Task: estimate the DFT-HSE06 result for TiCuAl6 (Cmmm).
Answer: mean density of states in a window of roughly ±0.4 eV centred on E<sub>F</sub> 0.248 states/eV per atom

Task: estimate the DFT-HSE06 result for AuNiNb<sub>6</sub> (Pm-3).
Answer: mean density of states in a window of roughly ±0.4 eV centred on E<sub>F</sub> 0.947 states/eV per atom

Task: estimate the DFT-PBEsol result for substitutional vanadium on the Cr site (next to 1 Cr, 1 Se and 5 Te) in Cr<sub>5</sub>Te<sub>6</sub>Se<sub>2</sub> (C2/m) (1 in every 10 substituted).
Answer: mean density of states in a window of roughly ±0.4 eV centred on E<sub>F</sub> 0.470 states/eV per atom, degree of spin polarisation around E<sub>F</sub> 57.91 %, total spin moment m<sub>s</sub> of the cell 27.12 Bohr magnetons and largest atomic spin magnetic moment 2.958 Bohr magnetons

Q: What does DFT (LDA) give for the neutral point defect V<sub>Ti</sub> (next to 3 O) in Ti<sub>8</sub>CO<sub>4</sub> (P-4m2) (26-atom host supercell)?
A: The mean density of states in a window of roughly ±0.4 eV centred on E<sub>F</sub> is 0.660 states/eV per atom.